HISS gives a Si dangling bond (backed by three Si, a centre of the Pb family) with added OH near the interface of interface between SiO2 and Si(001) in model 3 (0.9 Å from interface 1 on the Si side) (remark: one site in one model; the site was built around H, so may be tight; a lower structure may be missing; the passivant also bonds to other atoms; its rebonding leaves an atom further out short of a bond; its depth differs with its charge; not checked against measurements) a BE relative to a free OH radical (positive = bound), charge state +1 initial and final of 3.96 eV.

HISS predicts that a Ge dangling bond (backed by two Si and one Ge) with added OH near the interface of SiO2 on relaxed Si0.75Ge0.25(001) (at a depth of 0.9 Å in the Si0.75Ge0.25 from interface 1) (remark: one site in one model; the site was built around H, so may be tight; a lower structure may be missing; not checked against measurements) has a BE relative to a free OH radical (positive = bound), charge state 0 initial and final of 3.93 eV, a binding energy relative to the gas-phase OH radical (positive when bound), Fermi energy at the VBM of Si0.75Ge0.25 of 3.93 eV, a ΔEb (positive if bound) vs. free •OH, EF = (E_VBM + E_CBM)/2 of Si0.75Ge0.25 of 3.93 eV and an Eb (positive = bound) vs. free OH radical, EF = E_CBM of Si0.75Ge0.25 of 3.45 eV.